Computed values

Calculations on CO2 in P4_2/mnm with DFT (LDA) (remark: doubtful: it includes the strain energy of another functional's geometry) yield a ΔE (vs. Pnma phase) of -6.31 meV/atom.
With LAK, we obtain for ZrGe in F-43m (remark: doubtful: it includes the strain energy of another functional's geometry) a ΔE (vs. Pnma phase) of 974.2 meV/atom.
With DFT-r2SCAN, we obtain for VS in Fm-3m (remark: not the ground state; doubtful) a ΔE (vs. Pnma phase) of -42.79 meV/atom.